Calculated properties

At the r²SCAN shifted to the HSE06 gap level, SrGaO(BO3) (Pbam) shows a RI (long-wavelength limit) of 1.61, a high-frequency dielectric constant of 2.60, an index of refraction n for 589 nm light of 1.63, a zero-frequency electronic birefringence Δn(0) of 0.036, a birefringence Δn at 589 nm of 0.038 and an Abbe number of 58.
At the r²SCAN shifted to the HSE06 gap level, TlPdInF6 (C2) shows a RI (long-wavelength limit) of 1.59, a high-frequency dielectric constant of 2.53, an index of refraction n for 589 nm light of 1.61, a zero-frequency electronic birefringence Δn(0) of 0.076, a birefringence Δn at 589 nm of 0.081 and an Abbe number of 34.
At the r²SCAN+rVV10 shifted to the HSE06 gap level, CaLaO2I (P21/m) shows a RI (long-wavelength limit) of 1.95, a high-frequency dielectric constant of 3.82, an index of refraction n for 589 nm light of 2.00, a zero-frequency electronic birefringence Δn(0) of 0.067, a birefringence Δn at 589 nm of 0.073 and an Abbe number of 29.
At the r²SCAN shifted to the HSE06 gap+SOC level, Tl4USe5 (I4/m) shows a RI (long-wavelength limit) of 3.27, a high-frequency dielectric constant of 10.7, an index of refraction n for 589 nm light of 3.73, a zero-frequency electronic birefringence Δn(0) of 0.047, a birefringence Δn at 589 nm of 0.108 and a direct absorption onset at α = 1 μm⁻¹ of 1.33 eV.
At the r²SCAN shifted to the HSE06 gap level, pseudo-hollandite TlCr5S8 shows a RI (long-wavelength limit) of 2.98, a high-frequency dielectric constant of 8.87, an index of refraction n for 589 nm light of 3.43, a zero-frequency electronic birefringence Δn(0) of 0.139, a birefringence Δn at 589 nm of 0.221 and a direct absorption onset at α = 1 μm⁻¹ of 2.35 eV.
At the r²SCAN shifted to the HSE06 gap+SOC level, Zr2Ni2GaBi (I-42d) shows a RI (long-wavelength limit) of 4.62, a high-frequency dielectric constant of 21.3, an index of refraction n for 589 nm light of 4.62, a zero-frequency electronic birefringence Δn(0) of 0.008, a birefringence Δn at 589 nm of 0.263 and a direct absorption onset at α = 1 μm⁻¹ of 0.87 eV.
According to r²SCAN shifted to the HSE06 gap, Y5O4(SeO3)2Cl3 (C2/m) has a RI (long-wavelength limit) of 1.89, a high-frequency dielectric constant of 3.56, an index of refraction n for 589 nm light of 1.92, a zero-frequency electronic birefringence Δn(0) of 0.098, a birefringence Δn at 589 nm of 0.105 and an Abbe number of 42.
According to r²SCAN shifted to the HSE06 gap, In3O2F5 (Pnma) has a RI (long-wavelength limit) of 1.75, a high-frequency dielectric constant of 3.08, an index of refraction n for 589 nm light of 1.78, a zero-frequency electronic birefringence Δn(0) of 0.034, a birefringence Δn at 589 nm of 0.045 and an Abbe number of 32.
According to r²SCAN+rVV10 shifted to the HSE06 gap, Cs2Cd2Se2S (C2/m) has a RI (long-wavelength limit) of 2.19, a high-frequency dielectric constant of 4.81, an index of refraction n for 589 nm light of 2.35, a zero-frequency electronic birefringence Δn(0) of 0.067, a birefringence Δn at 589 nm of 0.117 and a direct absorption onset at α = 1 μm⁻¹ of 2.49 eV.
At the r²SCAN shifted to the HSE06 gap level, Pb3Cd3(BO3)4 (P63/m) shows a RI (long-wavelength limit) of 1.94, a high-frequency dielectric constant of 3.76, an index of refraction n for 589 nm light of 1.99, a zero-frequency electronic birefringence Δn(0) of 0.009, a birefringence Δn at 589 nm of 0.013 and an Abbe number of 28.
According to r²SCAN shifted to the HSE06 gap, Hf2ON2 (P1) has a RI (long-wavelength limit) of 2.48, a high-frequency dielectric constant of 6.15, an index of refraction n for 589 nm light of 2.58, a zero-frequency electronic birefringence Δn(0) of 0.029, a birefringence Δn at 589 nm of 0.033 and an Abbe number of 20.
According to r²SCAN shifted to the HSE06 gap, LiRa3IrO6 (C2/c) has a RI (long-wavelength limit) of 2.24, a high-frequency dielectric constant of 5.00, an index of refraction n for 589 nm light of 2.53, a zero-frequency electronic birefringence Δn(0) of 0.146, a birefringence Δn at 589 nm of 0.929 and a direct absorption onset at α = 1 μm⁻¹ of 1.66 eV.